Fe3ScIr2O9 (P63/mcm) by r2SCAN → density 7.44 g/cm³, energy above competing phases 135 meV/atom, cohesive energy 5.49 eV/atom
LaPrAl2O6 (I-42m) by r2SCAN → volume 10.8 Å³ per atom
Mg2Cr2S5 (#10) by r2SCAN+rVV10 → density 3.16 g/cm³, energy above competing phases 21 meV/atom, cohesive energy 4.28 eV/atom
iron(III) fluoride (FeF3) (#63), start: HSE06 by spin-polarised G0W0 from HSE06 → margin from the conduction edge up to the lowest empty d level by G0W0 from HSE06 0.00 eV
Mn3Al2 (#146) by r2SCAN → formation energy -0.14 eV per atom
TaV2In (P4/mmm) by r2SCAN → formation energy -0.06 eV per atom
monoclinic CoSb2 (P21/c) by r2SCAN+rVV10 → magnetic moment 0.00 μB per atom
ScZn2Ge3 (#191) by r2SCAN → density 6.26 g/cm³, energy above competing phases 272 meV/atom, cohesive energy 3.15 eV/atom, states at Fermi level 0.42 per eV per atom
Fr2Nd2MgCdPo6 (#38) by r2SCANh (remark: 4f levels left out) → computed band gap 2.03 eV
hexagonal indium manganite (#185) by r2SCAN+U → gain of the lowest order found, collinear or not, over the try's own 5.9 meV per magnetic atom, gain of a non-collinear order with the crystal held 6.0 meV per magnetic atom, angle between the nearest spins that lie on no one line 120 °, gain of a non-collinear order over the lowest collinear one 5.9 meV per magnetic atom, gain of a non-coplanar order over the lowest flat or collinear one 0.0 meV per magnetic atom, lead of the lowest order, collinear or not, over parallel spins 45 meV per magnetic atom
ZnScO2 (#160) by r2SCAN → density 4.74 g/cm³, energy above competing phases 79 meV/atom, cohesive energy 5.54 eV/atom, states at Fermi level 0.03 per eV per atom
NbMoN2 (#187) by r2SCAN → bulk modulus 349 GPa